gas-phase dissociation CuCl(C2Me2) → CuCl + MeC≡CMe, C2Me2: 2-butyne; ωB97M-V//ωB97X-D3(BJ) (remark: not checked against measurements); BDE(0 K): 1.69 eV
the gas-phase dissociation VCl3(NCO) → VCl3 + NCO; PBE0-D3(BJ)//ωB97X-D3(BJ) (remark: not checked against measurements); BDE(0 K): 3.21 eV
the gas-phase dissociation CF2ICF2I → CF2ICFI + F, parent molecule: tetrafluoro-1,2-diiodoethane; CCSD(T)//ωB97X-D3(BJ) (remark: not checked against measurements); BDE(0 K): 4.80 eV
reaction ZnF(g) → Zn(g) + F(g); CCSD(T)//ωB97X-D3(BJ) (remark: not checked against measurements); BDE(0 K): 2.95 eV
the gas-phase dissociation NbH4 → NbH3 + H; r2SCAN-D4//ωB97X-D3(BJ) (remark: not checked against measurements; a structure keeps a stray imaginary mode); BDE(0 K): 2.70 eV
reaction TiH(g) → Ti(g) + H(g); B2GP-PLYP-D3(BJ)//ωB97X-D3(BJ) (remark: not checked against measurements; a ground state's spin is unsure); BDE(0 K): 2.10 eV
unimolecular decomposition of AlCl2(OH2)(g) to AlCl(OH2)(g) and Cl(g); PBE0-D3(BJ)//ωB97X-D3(BJ) (remark: not checked against measurements); BDE(0 K): 3.60 eV
unimolecular decomposition of RuCl(OH)(g) to Ru(OH)(g) and Cl(g); r2SCAN-D4//ωB97X-D3(BJ) (remark: not checked against measurements); BDE(0 K): 4.38 eV
gas-phase dissociation SiPh(OMe)2 → Si(OMe)2 + Ph; ωB97M-V//ωB97X-D3(BJ) (remark: not checked against measurements); BDE(0 K): 1.99 eV
the gas-phase dissociation i-C3F7OCH3 → CH3OCFCF3 + CF3, parent molecule: heptafluoroisopropyl methyl ether; r2SCAN-D4//ωB97X-D3(BJ) (remark: not checked against measurements); BDE(0 K): 3.42 eV
unimolecular decomposition of TiH3Cl(g) to TiH3(g) and Cl(g); ωB97M-V//ωB97X-D3(BJ) (remark: not checked against measurements); BDE(0 K): 4.33 eV
unimolecular decomposition of CF2Cl2(g) to CF2Cl(g) and Cl(g); CCSD(T)//ωB97X-D3(BJ) (remark: not checked against measurements); BDE(0 K): 3.44 eV